First-principles data

Crystal; Case; Method; Remark; Result
unsupported (001) nanosheet comprising 6 cationic layers of t-Hf0.5Zr0.5O2 (P42/nmc); Miller indices referred to a 3.6 × 3.6 × 5.2 Å cell, alternating Hf and Zr planes, 2 NH3 adsorbed per 26 Å² cell on each surface; HSE06 on r²SCAN+rVV10 geometries; "this method missed its lab check; it may have no barrier to the lower form; sensitive to the arrangement of H; only metastable; the k-mesh can miss a band edge"; ionisation energy (from the bulk band edge, mean of both faces) 5.33 eV
free-standing (111)-cut slab of CaF₂-type CeO2 (Fm-3m) containing 5 cation planes; each surface carrying 7 added H2O per 51 Å²; r²SCAN+rVV10; "the same calculation in HSE06 missed its lab check; some molecules are loosely bound and turn easily; sensitive to the arrangement of H; the k-mesh can miss a band edge"; ionisation energy (from the bulk band edge, mean of both faces) 5.99 eV
unsupported (001) nanosheet comprising 2 cationic layers of t-ZrO2 (P42/nmc); indices for (a, b, c) = (3.6, 3.6, 5.2) Å, 2 H2O(ads) per 26 Å² on each side; one-shot HSE06 on r²SCAN+rVV10 orbitals and geometries; "not checked against measurements; the film left that phase as it relaxed, and what it became depends on the search; sensitive to the arrangement of H; the k-mesh can miss a band edge"; "ionisation energy (mean of both faces) 6.56 eV; electron affinity (mean of both faces) 0.66 eV; computed band gap (counting any surface states) 5.90 eV"
a free-standing (111) film of 5 cation layers cut from monoclinic (P21/c) HfO2; with 1 NH3 taken up on each face per 49 Å² cell; r²SCAN+rVV10; "the same calculation in HSE06 missed its lab check; sensitive to the arrangement of H; the k-mesh can miss a band edge"; ionisation energy (from the bulk band edge, mean of both faces) 6.14 eV
freestanding anatase-phase (I41/amd) TiO2 nanosheet with (101) faces and 4 cation layers; -2% in-plane biaxial strain, unpassivated; HSE06 on r²SCAN+rVV10 geometries; "this method missed its lab check; the k-mesh can miss a band edge"; ionisation energy (from the bulk band edge, mean of both faces) 8.38 eV
free-standing SnO2(100) thin film (rutile, P42/mnm, 6 cation layers); -2% in-plane biaxial strain, unpassivated; one-shot HSE06 on r²SCAN+rVV10 orbitals and geometries; "not checked against measurements; the k-mesh can miss a band edge"; ionisation energy (mean of both faces) 9.34 eV
a free-standing (010) film of 12 cation layers cut from θ (C2/m) Al2O3; indexed on a 11.8 × 2.9 × 5.6 Å cell, bare; one-shot HSE06 on r²SCAN+rVV10 orbitals and geometries; "not checked against measurements; the k-mesh can miss a band edge"; "ionisation energy (face with the higher vacuum level) 7.62 eV; ionisation energy (face with the lower vacuum level) 7.49 eV; electron affinity (face with the higher vacuum level) 3.10 eV; electron affinity (face with the lower vacuum level) 2.96 eV; computed band gap (counting any surface states) 4.52 eV"
cubic GaN (100) slab model (rock salt, Fm-3m, 9 cation layers, no substrate); clean surface; one-shot HSE06 on r²SCAN+rVV10 orbitals and geometries; "not checked against measurements; the k-mesh can miss a band edge"; "ionisation energy (mean of both faces) 5.28 eV; electron affinity (mean of both faces) 4.07 eV; computed band gap (counting any surface states) 1.21 eV"
isolated slab with 6 metal-atom layers built from bulk P21/c HfO2 in the (-111) orientation; 2 substitutional In (Hf site, second cation layer) and 1 V_O per 44 Å² supercell, clean slab; one-shot HSE06 on r²SCAN+rVV10 orbitals and geometries; "not checked against measurements; the k-mesh can miss a band edge"; "ionisation energy (face near the dopants) 7.68 eV; ionisation energy (far face) 7.61 eV; electron affinity (face near the dopants) 3.48 eV; electron affinity (far face) 3.40 eV; computed band gap (counting any surface states) 4.20 eV"
a free-standing (-111) film of 6 cation layers cut from monoclinic (P21/c) HfO2; bare, doped with 1 Nb for Hf and 1 N for O per 44 Å² cell, dopants in the outermost cation layer; one-shot HSE06 on r²SCAN+rVV10 orbitals and geometries; "not checked against measurements; the k-mesh can miss a band edge"; "ionisation energy (face near the dopants) 7.38 eV; ionisation energy (far face) 7.60 eV; electron affinity (face near the dopants) 2.69 eV; electron affinity (far face) 2.91 eV; computed band gap (counting any surface states) 4.69 eV"
substrate-free (-201) film of beta-Ga2O3 (C2/m) made up of 6 cationic layers; 2 NH3 adsorbed per side per 45 Å², (2×1) surface unit cell, indices of the 12.2 × 3.0 × 5.8 Å bulk cell; one-shot HSE06 on r²SCAN+rVV10 orbitals and geometries; "this method missed its lab check; sensitive to the arrangement of H; the k-mesh can miss a band edge"; ionisation energy (from the bulk band edge, mean of both faces) 5.46 eV